Simulation summary

formula; space group; functional; result
SrNiS2; P4/nmm; DFT (r2SCAN); "mean atoms-in-molecules (AIM) basin volume for Sr 18.6 Å³; mean atoms-in-molecules (AIM) basin volume for Ni 11.2 Å³; mean atoms-in-molecules (AIM) basin volume for S 25.7 Å³"
KNpO₂(CO₃); #194; DFT (r2SCAN); "shortest C–O bond length 1.28 angstrom; shortest Np–O bond length 1.82 angstrom; shortest K–O bond length 3.01 angstrom"
VMoRhIr; Pmmm; DFT (r2SCAN); "interband imaginary permittivity ε″ at 0.5 eV 37; interband imaginary permittivity ε″ at 0.75 eV 22; interband imaginary permittivity ε″ at 1 eV 25; interband imaginary permittivity ε″ at 1.25 eV 37; interband imaginary permittivity ε″ at 1.5 eV 36; interband imaginary permittivity ε″ at 2 eV 43"
Ir₄Zn₂GaGe; #123; DFT (r2SCAN); avg. Im ε_inter for λ from 800 to 2500 nm 17
Hf2Pd9Te; P4/mmm; DFT (r2SCAN); electronic DOS at the Fermi energy 0.47 per eV per atom
Eu3ZnNb2O9; P-3m1; DFT (r2SCAN); Nb magnetic moment 0.06 Bohr magnetons
YGaIrO₆; #163; r2SCAN shifted to the HSE06 gap; "calculated absorption edge offset above E_g 0.27 eV; direct-transition absorption onset at α = 10 × 10⁴ cm⁻¹ 2.16 eV; α_direct at λ = 589 nm 5.4 per μm; photovoltaic efficiency limit of a 0.5 μm film from direct optical transitions 19.5 %"
Hf₂ZnSb₃; #115; DFT (r2SCAN); ρ × λ (worst axis) 36.9 ×10⁻¹⁶ Ω m²
Y₃AsO₆; #36; r2SCAN with spin–orbit coupling; "spin splitting of the valence band 0.00 meV; conduction-band spin splitting 0.00 meV"
C₁₂H₁₀N₂S₂Sn; #2; r2SCAN+rVV10; "m*_DOS (electrons) 5.3 m_0; N_c at 300 K 3.1e+20 cm^-3; energy separation between the two lowest conduction bands 0.20 eV; hole effective mass m_h* 7.5 m_0; density of states effective mass of holes 7.1 m_0; N_V (300 K) 4.8e+20 cm^-3"
NaLuO2; R-3m; DFT (r2SCAN); "shortest Lu–O bond length 2.24 angstrom; shortest Na–O bond length 2.48 angstrom"
ScPdZnIn; #216; DFT (r2SCAN); "ε′(633 nm) -6.3; dielectric loss factor ε″ at 633 nm wavelength 13"
YScMg2; P4/mmm; DFT (r2SCAN); paramagnetic Curie temperature θ_p 16 K
MgZr₃Zn₄; #139; DFT (r2SCAN); "magnitude of the Zn quadrupole coupling constant 6.32 MHz; Zn NQR frequency ν_NQR (highest line) 1.79 MHz"
C₈H₁₂O₄; #2; r2SCAN+rVV10 shifted to the HSE06 gap; "refractive index at 589 nm in a direction 44° from the b axis 1.56; RI at 589 nm (vibration direction 53° from a) 1.62; refractive index at 589 nm in a direction 49° from the b axis 1.73"
PdSnSe₂; #31; DFT (r2SCAN); ρ × λ (worst axis) 121 ×10⁻¹⁶ Ω m²